reaction IrCp(CO)2* → IrCp(CO)* + CO* on Ir(211) by harmonic transition-state theory on rev-vdW-DF2 (remark: this method missed its lab check on barriers; a pose with a barely broken bond is lower; it probably has a faster way to split) → log10(kf/s⁻¹) at 200 °C 12.4, log10(kf/s⁻¹) at 300 °C 12.6, log10(kf/s⁻¹) at 400 °C 12.6
splitting of Al(CH3)Br2* into AlBr2* and CH3* on the Al3Ti(110) surface with aluminum as the outermost layer by harmonic transition-state theory on rev-vdW-DF2 (remark: this method missed its lab check on barriers) → log10(kf/s⁻¹) at 200 °C 8.7, log10(kf/s⁻¹) at 300 °C 9.3, log10(kf/s⁻¹) at 400 °C 9.7, log10 of the site-normalized backward rate constant in s⁻¹ at unit coverages, 300 °C 11.4, common logarithm of the reaction probability per molecule striking the surface from the gas at 300 °C 0.0
decomposition of adsorbed CH3C(CH)(CH3)NH2 to adsorbed CH3C(CH)CH3 and adsorbed NH2 on the Cu(111) surface by harmonic transition-state theory on r2SCAN+rVV10//rev-vdW-DF2 (remark: the same calculation in rev-vdW-DF2 missed its lab check on barriers) → log10(kf/s⁻¹) at 200 °C 1.8, log10(kf/s⁻¹) at 300 °C 3.9, log10(kf/s⁻¹) at 400 °C 5.4, log10 of the site-normalized backward rate constant in s⁻¹ at unit coverages, 300 °C 2.3
step H2O* + Cl* → HCl* + OH* on Rh(111) with a preadsorbed Cl coverage of 6.0 nm⁻², in-plane cell area 1.01 nm² by harmonic transition-state theory on RPBE//rev-vdW-DF2 (remark: the barrier may be too high, as the path starts above the reactants' lowest state) → base-10 logarithm of the per-site forward rate constant in s⁻¹ at 200 °C and unit coverages 0.5, base-10 logarithm of the per-site forward rate constant in s⁻¹ at 300 °C and unit coverages 2.7, base-10 logarithm of the per-site forward rate constant in s⁻¹ at 400 °C and unit coverages 4.3, log10 of the site-normalized backward rate constant in s⁻¹ at unit coverages, 300 °C 13.1
reaction cyclo[CH(CH(CH3)2)CH2CH2CH(CH3)CH2CH2]* → cyclo[C(CH(CH3)2)CH2CH2CH(CH3)CH2CH2]* + H* on Ru(0001) by harmonic transition-state theory on rev-vdW-DF2 (remark: this method missed its lab check on barriers) → log10(kf/s⁻¹) at 200 °C 4.0, log10(kf/s⁻¹) at 300 °C 5.5, log10(kf/s⁻¹) at 400 °C 6.6, log10 of the site-normalized backward rate constant in s⁻¹ at unit coverages, 300 °C 6.8, common logarithm of the reaction probability per molecule striking the surface from the gas at 300 °C -1.6
the reaction AlH2(acac)* → AlH(acac)* + H* on Al/Ni-terminated NiAl(110), acac: acetylacetonate by harmonic transition-state theory on rev-vdW-DF2 (remark: this method missed its lab check on barriers) → log10(kf/s⁻¹) at 200 °C 13.0, log10(kf/s⁻¹) at 300 °C 13.1, log10(kf/s⁻¹) at 400 °C 13.1, log10 of the site-normalized backward rate constant in s⁻¹ at unit coverages, 300 °C 11.5, common logarithm of the reaction probability per molecule striking the surface from the gas at 300 °C 0.0
the reaction Al(CH3)2Cl* → Al(CH3)Cl* + CH3* on Al/Ir-terminated IrAl(110) by harmonic transition-state theory on optB88-vdW//rev-vdW-DF2 (remark: the same calculation in rev-vdW-DF2 missed its lab check on barriers; only an estimate, as no saddle converged) → log10(kf/s⁻¹) at 200 °C 12.9, log10(kf/s⁻¹) at 300 °C 13.1, log10(kf/s⁻¹) at 400 °C 13.1, log10 of the site-normalized backward rate constant in s⁻¹ at unit coverages, 300 °C 9.7, common logarithm of the reaction probability per molecule striking the surface from the gas at 300 °C 0.0
the reaction SiCl2SiCl3* → SiCl3* + SiCl2* on Co/Si-terminated CoSi2(110) by harmonic transition-state theory on RPBE//rev-vdW-DF2 → log10(kf/s⁻¹) at 200 °C 3.8, log10(kf/s⁻¹) at 300 °C 5.4, log10(kf/s⁻¹) at 400 °C 6.5, log10 of the site-normalized backward rate constant in s⁻¹ at unit coverages, 300 °C 1.5
reaction C2* → 2 C* on Al/Sc-terminated Al3Sc(111) precovered with 13.8 Al per nm², in-plane cell area 1.16 nm² by harmonic transition-state theory on r2SCAN+rVV10//rev-vdW-DF2 (remark: the same calculation in rev-vdW-DF2 missed its lab check on clean surfaces' barriers) → log10(kf/s⁻¹) at 200 °C 9.9, log10(kf/s⁻¹) at 300 °C 10.5, log10(kf/s⁻¹) at 400 °C 10.9, log10 of the site-normalized backward rate constant in s⁻¹ at unit coverages, 300 °C -0.1
the reaction CH3* → CH2* + H* on Ni-terminated δ-Ni2Si(100) (axes b < a < c) by harmonic transition-state theory on RPBE//rev-vdW-DF2 (remark: the saddle has no imaginary mode on a rigid slab) → log10(kf/s⁻¹) at 200 °C 6.0, log10(kf/s⁻¹) at 300 °C 7.2, log10(kf/s⁻¹) at 400 °C 8.1, log10 of the site-normalized backward rate constant in s⁻¹ at unit coverages, 300 °C 10.4
surface reaction NH3_ads → NH2_ads + H_ads on Mo(110) with 2.9 × 10¹⁴ cm⁻² of preadsorbed (CH3)3CN, in-plane cell area 1.75 nm² by harmonic transition-state theory on rev-vdW-DF2 (remark: this method missed its lab check on clean surfaces' barriers) → log10(kf/s⁻¹) at 200 °C 7.4, log10(kf/s⁻¹) at 300 °C 8.3, log10(kf/s⁻¹) at 400 °C 8.9, log10 of the site-normalized backward rate constant in s⁻¹ at unit coverages, 300 °C -1.1
bond cleavage in Mo(NH2)I4* yielding Mo(NH)I4* and H* on the Mo/N-terminated (001) facet of β-phase Mo2N by harmonic transition-state theory on optB88-vdW//rev-vdW-DF2 (remark: the same calculation in rev-vdW-DF2 missed its lab check on barriers) → log10(kf/s⁻¹) at 200 °C 2.4, log10(kf/s⁻¹) at 300 °C 4.3, log10(kf/s⁻¹) at 400 °C 5.7
decomposition of surface-bound WF3 to surface-bound WF2 and fluorine adatom on W(110) by harmonic transition-state theory on RPBE//rev-vdW-DF2 → log10(kf/s⁻¹) at 200 °C 7.0, log10(kf/s⁻¹) at 300 °C 8.1, log10(kf/s⁻¹) at 400 °C 8.8, log10 of the site-normalized backward rate constant in s⁻¹ at unit coverages, 300 °C 8.7
the reaction CH3NCH* → CH3NC* + H* on Al-terminated RuAl(100) by harmonic transition-state theory on optB88-vdW//rev-vdW-DF2 (remark: the same calculation in rev-vdW-DF2 missed its lab check on barriers) → log10(kf/s⁻¹) at 200 °C 2.8, log10(kf/s⁻¹) at 300 °C 4.5, log10(kf/s⁻¹) at 400 °C 5.8, log10 of the site-normalized backward rate constant in s⁻¹ at unit coverages, 300 °C 9.9
surface step TiI4* + SiH3* → TiI3* + SiH3I* on the silicon-terminated (111) face of C54 TiSi2 by harmonic transition-state theory on RPBE//rev-vdW-DF2 → base-10 logarithm of the per-site forward rate constant in s⁻¹ at 200 °C and unit coverages 5.7, base-10 logarithm of the per-site forward rate constant in s⁻¹ at 300 °C and unit coverages 6.8, base-10 logarithm of the per-site forward rate constant in s⁻¹ at 400 °C and unit coverages 7.5
reaction cyclo[CH2CH2CH2CH2CHCH]* → cyclo[CH2CH2CH2CHCHCH]* + H* on Si-terminated TiSi(210) (axes b < c < a) by harmonic transition-state theory on optB88-vdW//rev-vdW-DF2 (remark: the same calculation in rev-vdW-DF2 missed its lab check on barriers) → log10(kf/s⁻¹) at 200 °C 5.1, log10(kf/s⁻¹) at 300 °C 6.3, log10(kf/s⁻¹) at 400 °C 7.1, log10 of the site-normalized backward rate constant in s⁻¹ at unit coverages, 300 °C 8.8, common logarithm of the reaction probability per molecule striking the surface from the gas at 300 °C -2.6
splitting of CoH(PF3)2* into CoH(PF3)* + PF3* on the mixed cobalt/silicon-terminated CoSi(100) surface by harmonic transition-state theory on RPBE//rev-vdW-DF2 → log10(kf/s⁻¹) at 200 °C 5.5, log10(kf/s⁻¹) at 300 °C 6.8, log10(kf/s⁻¹) at 400 °C 7.7, log10 of the site-normalized backward rate constant in s⁻¹ at unit coverages, 300 °C 2.2
dissociation of adsorbed CH2OH into adsorbed HCHO and H on Mo/Si-terminated tetragonal MoSi2(110) by harmonic transition-state theory on RPBE//rev-vdW-DF2 → log10(kf/s⁻¹) at 200 °C 6.5, log10(kf/s⁻¹) at 300 °C 7.6, log10(kf/s⁻¹) at 400 °C 8.4, log10 of the site-normalized backward rate constant in s⁻¹ at unit coverages, 300 °C 1.4
decomposition of surface-bound COOH to surface-bound COH and oxygen adatom on Pt(111) by harmonic transition-state theory on RPBE//rev-vdW-DF2 → log10(kf/s⁻¹) at 200 °C -12.7, log10(kf/s⁻¹) at 300 °C -8.2, log10(kf/s⁻¹) at 400 °C -5.1, log10 of the site-normalized backward rate constant in s⁻¹ at unit coverages, 300 °C -1.5
SiF2(ads) → SiF(ads) + F(ads) on Si-terminated Mo3Si(110) by harmonic transition-state theory on r2SCAN+rVV10//rev-vdW-DF2 (remark: the same calculation in rev-vdW-DF2 missed its lab check on barriers) → log10(kf/s⁻¹) at 200 °C 5.4, log10(kf/s⁻¹) at 300 °C 6.6, log10(kf/s⁻¹) at 400 °C 7.4, log10 of the site-normalized backward rate constant in s⁻¹ at unit coverages, 300 °C 8.2, common logarithm of the reaction probability per molecule striking the surface from the gas at 300 °C 0.0
the reaction Cu(iPr-amd)* → Cu(CH3CH(CH2)NC(CH3)NCH(CH3)CH3)* + H* on Al-terminated θ-CuAl2(001), iPr-amd: N,N'-diisopropylacetamidinate by harmonic transition-state theory on RPBE//rev-vdW-DF2 → log10(kf/s⁻¹) at 200 °C -2.9, log10(kf/s⁻¹) at 300 °C -0.3, log10(kf/s⁻¹) at 400 °C 1.6, log10 of the site-normalized backward rate constant in s⁻¹ at unit coverages, 300 °C 1.7, common logarithm of the reaction probability per molecule striking the surface from the gas at 300 °C 0.0
AlClI2(ads) → AlClI(ads) + I(ads) on Al-terminated Al3Ta(110) by harmonic transition-state theory on rev-vdW-DF2 (remark: this method missed its lab check on barriers) → log10(kf/s⁻¹) at 200 °C 8.4, log10(kf/s⁻¹) at 300 °C 9.1, log10(kf/s⁻¹) at 400 °C 9.7, log10 of the site-normalized backward rate constant in s⁻¹ at unit coverages, 300 °C 11.5, common logarithm of the reaction probability per molecule striking the surface from the gas at 300 °C 0.0
surface reaction Al(CH3CH(CH2)CH3)3Cl(ads) → Al(CH3CH(CH2)CH3)3(ads) + Cl(ads) on CoAl(110) with mixed Al/Co termination by harmonic transition-state theory on rev-vdW-DF2 (remark: this method missed its lab check on barriers; the program warned about an electronic state; the barrier may be too low, as DFT didn't follow the whole path) → log10(kf/s⁻¹) at 200 °C 10.2, log10(kf/s⁻¹) at 300 °C 10.7, log10(kf/s⁻¹) at 400 °C 11.0, log10 of the site-normalized backward rate constant in s⁻¹ at unit coverages, 300 °C 6.0